| formula | space group | system | method | result |
|---|---|---|---|---|
| Li₄Co₂Al₅ | Cmcm | - | r²SCAN | bulk modulus 57 GPa |
| RbHfAsSe | R3m | - | r²SCAN | calculated band gap 0.82 eV |
| PtSnO4 | Pnma | - | r²SCAN+rVV10 | magnetic moment 0.00 μB per atom |
| Ni16Ag3Sn3As7 | R3m | (0001) surface, slab: large | RPBE | adsorption energy of H by RPBE -0.41 eV; adsorption energy of Cl by RPBE -1.03 eV; adsorption energy of H less that of Cl by RPBE 0.62 eV |
| (111) IrO₂ surface | Pa3̄ | - | r²SCAN | surface energy 1.83 J/m² |
| BiSbO₃ | P2₁2₁2 | - | r²SCAN | calculated band gap 2.50 eV |
| LiSr₄Pt₆AlF₃₆ | P1 | - | r²SCAN | shear modulus 14 GPa; Young's modulus 34 GPa |
| Rb₂TeSe | Pmmn | - | r²SCAN+rVV10 | mean surface energy of the equilibrium shape 0.17 J/m²; flatness of the equilibrium shape 1.32; elongation of the equilibrium shape 1.14; formation energy of a 5 nm particle -0.952 eV per atom |
| ZnHfN₂ | P3m1 | - | r²SCAN, without spin-orbit coupling, over all directions | electron effective mass 1.01 electron masses |
| Cu₃Ta₄O₁₂ | R3c | neutral oxygen vacancy (V_O), O-rich | r²SCAN | formation energy 2.87 eV |
| AgUO2(BO3) | Pbcm | - | r²SCAN | density 6.72 g/cm³; energy above competing phases -30 meV/atom; cohesive energy 6.08 eV/atom |
| CuHf₄S₈ | F4̄3m | - | r²SCAN | density 6.24 g/cm³; energy above competing phases 14 meV/atom; cohesive energy 5.73 eV/atom; states at Fermi level 0.25 per eV per atom |
| YSc2Ge6SbTe12 | C2/m | (130) surface | r²SCAN+rVV10 | surface energy 0.48 J/m² |
| Bi₂Sb₃As₃O₁₂ | Pc | - | HSE | calculated band gap 4.08 eV |
| (211) Cs₈PdI₆ surface | Fm3̄m | - | r²SCAN+rVV10 | surface energy 0.21 J/m² |
| Ni₄GeSi | P6̄m2 | - | r²SCAN | density 8.38 g/cm³; energy above competing phases 60 meV/atom; cohesive energy 4.87 eV/atom; states at Fermi level 0.58 per eV per atom |
| Li₂BeZnGa₂As₄ | P4̄m2 | - | r²SCAN+rVV10 | bulk modulus 69 GPa |
| PbSnP₄N₈ | Pc | - | r²SCAN+rVV10 | density 5.17 g/cm³; energy above competing phases -2 meV/atom; cohesive energy 4.74 eV/atom |
| Be₂Al₅Si₂As₉ | C2 | - | r²SCAN | magnetic moment 0.00 μB per atom |
| Li2(NH3)2Te | C2/m | - | vdW-DF3-opt2 | density 2.20 g/cm³; energy above competing phases 13 meV/atom |
| TeSe₅ | C2 | - | HSE | calculated band gap 1.37 eV |
| Sc3B5Sb | Cmcm | - | r²SCAN | density 4.50 g/cm³; cohesive energy 5.85 eV/atom; states at Fermi level 0.322 per eV per atom |
| Ta₄SeS | P4mm | - | r²SCAN+rVV10 | shear modulus 60 GPa; Young's modulus 148 GPa |
| Al2SbP | P-4m2 | (112) surface | r²SCAN+rVV10 | ionization energy 5.32 eV |